With r²SCAN, we obtain for delta-TiCu in P4/mmm (+3.6% uniaxial strain along [100], other dimensions held) (remark: without LO-TO splitting) a top zone-centre optical mode of 221 cm⁻¹.